With PBEsol, we obtain for InP (No. 194) (at 2 GPa) a lowest q = 0 optical phonon frequency ν_opt (minus sign if imaginary) of 77.70 cm-1.
Calculations on MgB₂C₂ (No. 58) (+5.4% shear strain between [010] and [001]) with r²SCAN+D3(BJ)-ATM yield a lowest q = 0 optical phonon frequency ν_opt (minus sign if imaginary) of 152.8 cm-1, a relative permittivity ε_r (electronic contribution, averaged over directions) of 7.728 and a static refractive index n(0) averaged over directions of 2.780.
With HSE06+D3(BJ), we obtain for RuNO₂F₆ (No. 65) (at 6 GPa) a lowest q = 0 optical phonon frequency ν_opt (minus sign if imaginary) of -38.81 cm-1.
Calculations on Cu₃AsTe₂Se₂ (No. 5) with r²SCAN yield a lowest q = 0 optical phonon frequency ν_opt (minus sign if imaginary) of 59.46 cm-1.